DFT results

Ti4Si3Ge (P2/m) | MACE-MPA-0 (machine-learned potential) (remark: doubtful; without LO-TO splitting) | highest Γ-point phonon frequency 370 cm-1